When C11H17NO3 (space group No. 1) is calculated with r²SCAN+rVV10, the electron effective mass along a direction 8° from [101] is 3.1 m0 and the m_e* at 9° from the (010) plane normal is 14 m0.
We ran r²SCAN+U+rVV10 on LiV2F10·2H2O (space group No. 1) and found that its effective mass m_n* for electrons 7° away from the a axis is 35 m0.
When Rb3NaAu2As2 (space group Pm) is calculated with r²SCAN+rVV10, the electron effective mass along the b axis is 0.17 m0, the [10−1]-direction electron mass is 0.61 m0 and the electron effective mass along a direction 2° from [101] is 0.79 m0.
We ran r2SCAN meta-GGA on Cu3PSe4 (space group No. 121) and found that its electron effective mass in the ab plane is 0.34 m0 and its electron effective mass m_e* along the c direction is 0.43 m0.